## TaMnH (space group No. 38)
DFT-LDA results
electronic density of states near the Fermi level (within about 0.2 eV): 0.545 states/eV per atom
mean Fermi speed: 4.489 10⁵ m/s
spin polarisation near the Fermi level: 11.44 %
largest on-site spin moment: 1.157 Bohr magnetons

## W₂MoCrN₄ (space group No. 164), -3% uniaxial strain along [0001], other dimensions held
r²SCAN+rVV10 results
remark: doubtful: the average over energy may be far from the value at the Fermi level itself, and can even change the other way
electronic density of states near the Fermi level (within about 0.2 eV): 0.418 states/eV per atom